Calculated properties

With PBEsol, we obtain for the (110) surface of NbNiSi [F-43m, no. 216] (t_film = 7.9 Å) a work function Φ of 4.77 eV.

Calculations on the (11-20) surface of Pb2SeTe [R-3m, no. 166] (t_film = 6.8 Å) with PBE yield a work function Φ of 4.43 eV.

Calculations on the (0001) surface of Mo3InSe3 [P63/m, no. 176] (t_film = 9.0 Å) with PBEsol yield a work function Φ of 4.47 eV.

With r²SCAN, we obtain for the (110) surface of MnFeB8 [P2/m, no. 10] (t_film = 5.0 Å) a work function Φ of 5.09 eV.

Calculations on the (10-10) surface of HfTiN2 [P-3m1, no. 164] (t_film = 7.9 Å) with PBEsol yield a work function Φ of 4.11 eV.

Calculations on the (100) surface of TiPtSi2 [Pmn21, no. 31] (t_film = 8.1 Å) with PBE yield a work function Φ of 4.40 eV.

With PBEsol, we obtain for the (100) surface of RbZrFeAs2 [I-4m2, no. 119] (t_film = 8.4 Å) a work function Φ of 3.49 eV.

Experiment gives VO2 (P21/c) a work function of 4.81 eV. With PBE, we obtain for the (100) surface of rutile VO2 (t_film = 11.3 Å) a work function Φ of 5.46 eV.

Calculations on the (100) surface of TiGeSi [Fdd2, no. 43] (t_film = 4.9 Å) with LDA yield a work function Φ of 4.87 eV.

Calculations on the (100) surface of ScZr3Si4 [Imm2, no. 44] (t_film = 7.6 Å) with PBE yield a work function Φ of 3.95 eV.

Calculations on the (010) surface of TaW [Cmmm, no. 65] (t_film = 18.5 Å) with RPBE yield a work function Φ of 4.63 eV.

With PBE, we obtain for the (010) surface of PdAuSn8 [C222] (11.7 Å film) a work function Φ of 4.01 eV.

With PBEsol, we obtain for the (010) surface of CoNiB [Ima2, no. 46] (t_film = 4.9 Å) a work function Φ of 4.42 eV.

Calculations on the (110) surface of LiLu2Pt [Fm-3m] (7.2 Å film) with PBEsol yield a work function Φ of 3.48 eV.

As measured, WN (phase not stated) has a work function of 5 eV. Calculations on the (10-10) surface of WN [P63mc, no. 186] (t_film = 10.0 Å) with PBEsol yield a work function Φ of 4.90 eV.

With PBE, we obtain for the (100) surface of Pt2GeSi [Pmma, no. 51] (t_film = 5.0 Å) a work function Φ of 4.74 eV.

Calculations on the (100) surface of Ag2NiSn [P4/nmm] (8.3 Å film) with LDA yield a work function Φ of 4.70 eV.

With PBEsol, we obtain for a sheet of 3R-Nb2CS2 (3-layer stack) a work function Φ of 5.60 eV.

With PBEsol, we obtain for the (001) surface of Nb2WMo2 [C2/m, no. 12] (t_film = 8.2 Å) a work function Φ of 3.95 eV.

Calculations on a (100) film of BaMgGe (ca. 12 Å thick, outermost magnesium exchanged for calcium) with PBEsol yield a work function Φ of 2.57 eV.

Calculations on the (11-20) surface of LiNiOS [P3m1, no. 156] (t_film = 4.5 Å) with PBEsol yield a work function Φ of 5.09 eV.

Calculations on the (110) surface of Fe3Si [Fm-3m] (7.8 Å film) with BLYP yield a work function Φ of 4.19 eV.

With LDA, we obtain for the (100) surface of C38-type MnAlGe (t_film = 3.8 Å) a work function Φ of 4.38 eV.

Calculations on the (11-20) surface of PtAs [P63/mmc, no. 194] (t_film = 3.9 Å) with PBE yield a work function Φ of 4.27 eV.

With r²SCAN+SOC, we obtain for the (010) surface of TiNb2N3 [Cmcm, no. 63] (t_film = 15.3 Å) a work function Φ of 3.71 eV.

With PBE, we obtain for the (11-20) surface of η-Hf3N2 (t_film = 6.4 Å) a work function Φ of 3.28 eV.

Measurements on ZrAl3 (phase not stated) find a work function of 3.31 eV (1400 K, approximate). With PBEsol, we obtain for the (100) surface of D023 ZrAl3 [I4/mmm, no. 139] (t_film = 6.0 Å) a work function Φ of 4.34 eV.

Calculations on the (010) surface of NbWSi4 [P21/m, no. 11] (t_film = 6.9 Å) with PBE yield a work function Φ of 4.26 eV.

With PBE, we obtain for the (100) surface of PdNiSn2 [Pmn21, no. 31] (t_film = 7.7 Å) a work function Φ of 4.36 eV.

With LDA, we obtain for the (11-20) surface of Bh CoPt [P-6m2] (6.7 Å film) a work function Φ of 5.27 eV.

Calculations on the (110) surface of CsCl-type MgRh (t_film = 4.4 Å) with PBE yield a work function Φ of 3.87 eV.

Calculations on the (100) surface of Nb2AsP [Pmm2, no. 25] (t_film = 11.8 Å) with optB88-vdW yield a work function Φ of 4.83 eV.